Computed values

With DFT-r2SCAN, we obtain for an O atom (bonded to 1 In, 1 Ga and 1 Zn; 2.93 Å from the defect) at an O vacancy holding one H (charge -1; as H on metal; the missing O was bonded to 3 In and 1 Ga; nearest metals Zn at 1.4 Å, In at 1.8 Å, In at 2.3 Å, Ga at 3.0 Å and Ga at 3.5 Å) in amorphous InGaZnO4 of low density (5.53 g/cm³) (remark: such values missed their lab check; a learned potential made the glass; metals trap two of the electrons, and in HSE06 such forms are almost never as stable as charge +1; includes a lasting rearrangement of the glass) a quadrupole coupling C_Q of ¹⁷O of 4.53 MHz and a field-gradient asymmetry η of 0.50.